Ag3AuF6 in P21/c / r²SCAN + SOC / valence spin splitting 0.00 meV / valence spin splitting coefficient α 0.00 eV Å / conduction spin splitting 0.00 meV / conduction spin splitting coefficient α 0.00 eV Å
HfZnGe in P4/nmm / r2SCAN / mean Bader basin volume (Hf) 15.4 Å³ / mean Bader basin volume (Zn) 13.9 Å³ / mean Bader basin volume (Ge) 21.1 Å³
Y3CoNi2 in Pnma / r2SCAN / magnetic moment 0.00 μB per atom
CaBi2RuO8 in P2/m / r2SCAN / sizes of spin moments (with spin-orbit coupling, Ru) 1.33 μB
NiPuF6 in R-3 / r²SCAN+U / bulk over shear modulus 1.12 / longitudinal sound speed 2.86 km/s / transverse sound speed 1.83 km/s / mean sound speed 2.01 km/s / Debye temperature 245 K / minimum lattice thermal conductivity 0.61 W/(m K)
CsNa4Cu3F12 in Im-3 / HSE06 / sizes of the largest moments within atomic spheres (Cu) 0.61 μB
Mg5PdCu4 in P4/mmm / r2SCAN / interband ε2 (0.5 eV) 67 / interband ε2 (0.75 eV) 39 / interband ε2 (1 eV) 18 / interband ε2 (1.25 eV) 11 / interband ε2 (1.5 eV) 12 / interband ε2 (2 eV) 14
RbVOF4 in P21/c / r²SCAN shifted to the HSE06 gap / refractive index at 589 nm (at 23° from a) 1.61 / refractive index at 589 nm (along b) 1.64 / refractive index at 589 nm (at 18° from c) 1.70
SrPbSn2Se4 in P2/m / r²SCAN+rVV10 / electron density of states mass 0.24 m_e / effective density of conduction states at 300 K 2.9e+18 per cm³ / distance to the next conduction band 0.21 eV / hole mass 0.10 m_e / hole density of states mass 0.14 m_e / effective density of valence states at 300 K 1.3e+18 per cm³
Ti2PdGe2 in C2/m / r2SCAN / interband ε2 (3 eV) 13 / interband ε2 (5 eV) 11
Li6CuF8 in I4/mmm / r²SCAN+U / mean Bader basin volume (Li) 2.9 Å³ / mean Bader basin volume (Cu) 8.0 Å³ / mean Bader basin volume (F) 13.7 Å³
Y8Zn in I4/mmm / r2SCAN / largest spin moment within a sphere 0.45 μB / best other order less best altermagnet -21 meV per magnetic atom